First-principles data

Formula & Symmetry & lab value & Functional & Result \\
\hline
tetragonal BeO & I4/m, No. 87 & BeO (alpha, hexagonal, P63mc): density = 3 g/cm³; BeO (hexagonal, P63mc): cohesive energy = 6.07 eV per atom (atomization enthalpy at 298 K, thermochemical cycle) & r2SCAN & ρ_calc 2.61 g/cc; crystal binding energy relative to isolated atoms 6.19 eV/atom \\
Ge2P & F-43m & - & r2SCAN & net spin moment 0.0 μB/atom \\
rhombohedral HgBi₂I₂ & R3̄m, No. 166 & - & vdW-DF3-opt2 & heat of formation -0.1 eV/atom \\
Ba15Be4O12Te7 & R-3m & - & r2SCAN & volume 29 Å³/atom \\
tetragonal PaLuO₄ & I4₁/amd, No. 141 & - & PBEsol & heat of formation -3.7 eV/atom \\
tetragonal InCa₂H₂ & I4/mmm, No. 139 & - & PBEsol & largest site-resolved magnetic moment 0.11 μB; magnetisation μ0M 0.05 T; absolute spin polarisation at the Fermi level 54 % \\
monoclinic RbSO₂F & P2₁/m, No. 11 & - & HSE06 & calculated minimum direct band gap 5.80 eV \\
2H-WTe₂ & - & - & r2SCAN+rVV10 & lowest optical phonon frequency ω_opt(Γ) 22 cm^-1; ω_max(Γ) with LO–TO splitting 247 cm^-1; average frequency ω_avg of the polar lattice vibrations 202 cm^-1 \\
hexagonal Mn₃Ti₃BP₂ & P6̄2m, No. 189 & - & r2SCAN & calculated band gap 0.0 eV \\
MoPo2Se2 & P-6m2 & - & r2SCAN+rVV10 & ρ_calc 8.04 g/cc; crystal binding energy relative to isolated atoms 3.57 eV/atom; Fermi-level density of states 0.333 per eV per atom \\
L12 Pt₃Ge & Pm3̄m, No. 221 & - & PBEsol & lowest plasma frequency ωp along any direction 2.89 eV; ωp (maximum over directions) 2.89 eV; root-mean-square band velocity at EF 3.61 10⁵ m/s; bulk resistivity times mean free path, ρ0λ 22.5 10⁻¹⁶ Ω m²; ρ × λ (best axis) 22.5 10⁻¹⁶ Ω m²; highest ρλ among the transport axes 22.5 10⁻¹⁶ Ω m² \\
cubic TlSe & Fm3̄m, No. 225 & - & isotropic Eliashberg theory in PBEsol & superconducting transition temperature from isotropic Eliashberg theory 5.9 K \\